Simulation summary

compound & case & theory & remark & log10 of the net turnover frequency in s⁻¹ at 150 °C, neglecting competing reactions & log10 of the net turnover frequency in s⁻¹ at 250 °C, neglecting competing reactions & log10 of the net turnover frequency in s⁻¹ at 350 °C, neglecting competing reactions \\
\hline
amorphous HfO$_{2}$ with 6.7×10¹⁴ OH/cm² & reaction O-H* + ZrCp(NMe2)3 → O-Zr(C5H5)(NMe2)2* + HNMe2 (ZrCp(NMe2)3 = (cyclopentadienyl)tris(dimethylamido)zirconium) at a full inhibitor layer of (dimethylamino)trimethylsilane (bound by SiMe3(NMe2) + H* → SiC3H9* + C2H7N; 2.5 per nm²), 1.19 nm² cell, gas at 10 Pa & transition-state theory on rev-vdW-DF2//r2SCAN+rVV10 & not checked against measurements; a surface atom is drawn up, over an unknown barrier; an unconfirmed saddle; one patch of a glass that a learned potential made; other bonds change too; with estimated vibrations & -23.5 & -20.0 & -17.7 \\